Computed values

Task: estimate the HISS result for interstitial H in amorphous In-Ga-Zn oxide (In:Ga:Zn = 5:1:6) (mean over sites) (remark: a learned potential made the glass; not checked against measurements).
Answer: level depth EC − ε(+1/-1) with charge -1 limited to the hydride form -0.73 eV